| Crystal | Space group | Case | Functional | Calculated electronic band gap [eV] | experiment |
|---|---|---|---|---|---|
| TiP2O6F2 | P-3m1, no. 164 | two-dimensional (2D) nanosheet, 1 monolayer | r²SCAN+D3(BJ) | 2.8 | - |
| (10-11) In2Te3 surface | R-3c, no. 167 | d_slab = 6.1 Å | DFT-PBEsol | 0.6 | bulk In2Te3 (α, F-43m): band gap 1.1 eV (298 K) |